{"formula": "Q³ α-cristobalite SiO2(101) surface (4.9 SiOH nm⁻²)", "case": "band of the bend of OH bonded to Hf (mixed with the torsion of OH bonded to Si; Hf-O stretch of OH bonded to Hf; one mode per cell) at the reacting site after the step Hf-O-H* + HfCl4 → Hf-O-HfCl3* + HCl (earlier: HfCl4 binds at O-H and loses Cl as HCl, then H2O replaces the grafted group's Cl with OH, releasing HCl (three times)), 1.6 nm² surface cell", "xc": "rev-vdW-DF2", "remark": "such values missed their lab check in r2SCAN+rVV10; the product may have lower forms", "wave number (harmonic) [1/cm]": 469}
{"formula": "carbon (C)", "sg": "Fd-3m, #227", "case": "Ca_C, defects of charge -2 at 1×10²⁰ cm⁻³, 300 K, single-mode relaxation time approximation, no scattering by free electrons or holes", "xc": "HSE06 (partly with r2SCAN force constants) + T-matrix and Boltzmann transport", "remark": "the same calculation in r2SCAN missed its lab check on dopants that give free carriers; from a small supercell, whose images affect the defect strongly", "cut-off frequency below which phonon modes account for 50% of the lattice heat conduction [THz]": 10, "MFP at the 50% point of the phonon thermal conductivity accumulation function [nm]": 220}
{"formula": "Ni9LaSi2", "sg": "I4_1/amd, #141", "case": "r2SCAN lattice parameters and atomic positions", "xc": "HSE", "resistivity–mean free path product for transport along a, constant-λ approximation [×10⁻¹⁶ Ω m²]": 25.4, "product of bulk resistivity and electron mean free path for current along c, with constant mean free path [×10⁻¹⁶ Ω m²]": 13.6, "ρλ product (constant mean free path, from the direction-averaged conductivity) [×10⁻¹⁶ Ω m²]": 19.7}
{"formula": "one Au atom on free-standing pristine monolayer 1T-HfSe2", "xc": "RPBE on r2SCAN+rVV10 geometries", "remark": "the same calculation in r2SCAN+rVV10 missed its lab check; may not be converged", "−ΔE_ads at the most stable site, relative to the free atom [eV]": 0.60, "energy at the penetration transition state, referenced to the free atom [eV]": 1.07}
{"formula": "monoclinic HfO2", "sg": "P21/c", "case": "interstitial Co, charge +3, spin 1, about Ci symmetry, nucleus: O with 1 Co at 1.84 Å and 3 Hf at 2.19 to 2.28 Å, 1.84 Å from the atom with the most spin, mean of 2 alike", "xc": "DD-PBE0 on HSE06 geometries", "¹⁷O A_iso [MHz]": -2.63, "axial component of the ¹⁷O hyperfine tensor, (A∥ − A_iso)/2 [MHz]": -3.32, "eQV_zz/h at the ¹⁷O nucleus [MHz]": -5.18, "spin-up minus spin-down electron count in the atom's Voronoi cell [electrons]": -0.004}
{"formula": "the Σ5 (310)[001] symmetric tilt grain boundary in rock-salt TiN", "xc": "r²SCAN", "minimum N–N separation [Å]": 2.83, "min. N-Ti interatomic distance, d_min [Å]": 1.97, "minimum Ti–Ti separation [Å]": 2.86}
{"formula": "OH adsorbed on bare Pt(111)", "case": "coverage 0.94 per nm², intact", "xc": "vdW-DF2", "closest bonding distance of adsorbate O to surface Pt [Å]": 2.21}
{"formula": "one Cu atom on free-standing monolayer 1H-MoS2 with O in place of both S atoms of one column", "xc": "RPBE on r2SCAN+rVV10 geometries", "remark": "the same calculation in r2SCAN+rVV10 missed its lab check", "energy at the penetration transition state, referenced to the free atom [eV]": 3.55, "saddle-point energy for permeation through the sheet, relative to an adatom on the pristine sheet [eV]": 4.33}
{"formula": "TaInS2", "sg": "P-6m2, #187", "case": "r2SCAN lattice parameters and atomic positions", "xc": "PBEsol + Boltzmann transport with a constant mean free path", "remark": "the same calculation in r2SCAN missed its lab check; a component's sign depends on the scattering that is assumed; so anisotropic that a polycrystal's value can lie far from the mean", "initial slope dρ_H/dB of the ordinary Hall resistivity for B ∥ a at 295 K (negative if electron-like) [×10⁻¹⁰ m³/C]": 5.80, "ordinary part of the weak-field Hall coefficient at 295 K for H//c (R_H < 0 if electron-like) [×10⁻¹⁰ m³/C]": 1.24, "directional mean of the ordinary Hall coefficient for ω_cτ ≪ 1 at 295 K (R_H < 0 for electrons) [×10⁻¹⁰ m³/C]": 4.28}
{"formula": "Al_Ti in Ti(0001) (site depth 4.5 Å)", "xc": "r2SCAN+rVV10 on rescaled rev-vdW-DF2 geometries", "remark": "the same calculation in rev-vdW-DF2 missed its lab check on pure metals; magnetic, but relaxed without spin", "energy to replace one titanium atom with aluminum using the elemental solids as reservoirs [eV]": -1.08}
{"formula": "IGZO (InGaZnO4)", "sg": "P2/m, #10", "case": "Ga_Zn-V_In associate, Ga and Zn ordered in rows, charge -2, on the In site with 6 O at 2.15 to 2.21 Å, atom: Ga with 5 O at 1.82 to 2.35 Å, part of the defect", "xc": "r²SCAN", "ground-state Bader charge of Ga [e]": 1.91, "Ga Bader charge variation ΔQ with respect to the perfect lattice [e]": -0.02}
{"formula": "tantalum trialuminide (Al3Ta)", "sg": "I4/mmm, #139", "case": "(1 1 2) slab, axes: 3.8 × 3.8 × 8.6 Å", "experiment": "Al3Ta (phase not stated): work function 3 eV (1500 K, approximate)", "xc": "RPBE//rev-vdW-DF2", "remark": "not checked against measurements", "work function Φ [eV]": 4.24}
{"formula": "rupture of the Si–N linkage of the Si(OH)2-NH moiety in a ring-shaped silicon nitride model cluster, Si(OH)2NH(SiH2NH)2, by the HF2⁻ ion in water", "case": "associative attack at 1 molar etchant, with 3 more water molecules included explicitly", "xc": "LC-ωPBE-D3(BJ)/SMD//B3LYP-D4", "remark": "this method missed its lab check", "ΔG(separated reactants → reactant complex) at 25 °C [kJ/mol]": 18.0, "free energy of the Si–F bond-forming transition state TS1 relative to the isolated reactants at 25 °C [kJ/mol]": 63.5, "Gibbs free energy of the intermediate (adduct) relative to the separated reactants at 25 °C [kJ/mol]": 6.9, "free energy of the second transition state (Si–N bond breaking) relative to the isolated reactants at 25 °C [kJ/mol]": 13.2, "G_rel of the product complex (25 °C, reference: infinitely separated reactants) [kJ/mol]": -30.2}
{"formula": "WC", "sg": "P-6m2", "case": "O trapped at a vacancy of C, O next to 6 W and 8 C, including the vacancy's formation, O taken from O2 gas, removed C referred to the pure element", "xc": "r²SCAN", "remark": "not checked against measurements", "heat of solution without zero-point correction [eV]": -2.11, "dissolution energy including zero-point vibrational energy [eV]": -2.08}
{"formula": "adsorbed MoN(CO)2 on Mo(110)", "xc": "optB88-vdW//rev-vdW-DF2", "remark": "the same calculation in rev-vdW-DF2 missed its lab check", "formation energy referenced to solid Mo and gas-phase CH4, H2O, NH3 and H2 [eV]": 0.68}
{"formula": "initially bare Ge(100), with buckled dimers (p(2×2)), after adsorbing 12.5 Cl per nm²", "case": "1.28 nm² cell", "xc": "r2SCAN+rVV10", "remark": "a rebuilt layer, which a real surface needn't reach", "number of broken back bonds per cell": 8}